Calculated properties

We ran r²SCAN on a (001)-oriented surface of Mg8Rh2Au [C2/m, #12] (thickness t = 18.5 Å) and found that its WF is 3.60 eV.
When a (10-10) film of Zr3Ir2PdAl3 (about 12 Å thick (on the ordered crystal's own axes), with Ti for the outermost Zr) is calculated with r²SCAN, the WF is 4.28 eV.
We ran r²SCAN on the (010) surface of La3Pd3Ge [Imm2] (10.8 Å film) and found that its WF is 3.18 eV.
We ran SG4 on a (10-10) film of TiNbNi2Zn2 (about 15 Å thick, with Pt for the outermost Ni) and found that its WF is 4.86 eV.
When a thin (110)-oriented layer of Sc2HfCu (~9 Å thick, indexed on the ordered crystal's axes, outermost Cu replaced by Ag) is calculated with HSE, the WF is 3.35 eV.
We ran r²SCAN on a (100)-oriented surface of CrP [I41md, #109] (thickness t = 9.0 Å) (remark: doubtful) and found that its WF is 4.59 eV.
When the (100) surface of NbFe4B2 [Cmmm] (8.4 Å film) is calculated with HSE12s (remark: doubtful), the WF is 4.37 eV.
We ran AM05 on a (100)-oriented surface of Cs2RbNbOF5 [I4mm, #107] (thickness t = 9.9 Å) and found that its WF is 0.92 eV.